When the (110) surface of Co2NiGa3 (space group P4/mmm) (3.9 Å film) is calculated with r²SCAN+rVV10 (remark: doubtful: it includes the strain energy of another functional's geometry), the γ_surf is 1.57 J/m2.